Within DD-r2SCAN, rhenium in an interstitial position in c-Si (in its lowest form at each charge) is found to have an elastic dipole P at charge -1, Fermi level at the valence band maximum, with Pij = P δij (positive for expansion of the host) of -1.0 eV.